formula & symmetry & case & method & remark & surface energy [J/m^2] \\
\hline
weberite Ca$_2$Sb$_2$O$_7$ (110) & - & - & r2SCAN meta-GGA & may be polar & 1.58 \\
LiMg$_2$AlO$_4$ (111) & #26 & - & r2SCAN meta-GGA & may be polar & 1.61 \\
Zr$_4$Mo$_3$C$_2$N$_2$ (001) & #139 & - & r2SCAN meta-GGA & - & 1.27 \\
HgIn$_6$Te$_4$ (110) & #2 & - & r²SCAN+rVV10 & - & 0.40 \\
RbAt & Pm-3m & (110) surface & r²SCAN+rVV10 & - & 0.21 \\
o-Fe$_3$B (001) & - & - & r2SCAN meta-GGA & - & 2.64 \\
LiCaLaWO$_6$ (101) & #7 & - & r2SCAN meta-GGA & - & 0.91 \\
Zr$_4$TiAgIn$_2$ (001) & #140 & - & r2SCAN meta-GGA & - & 1.47 \\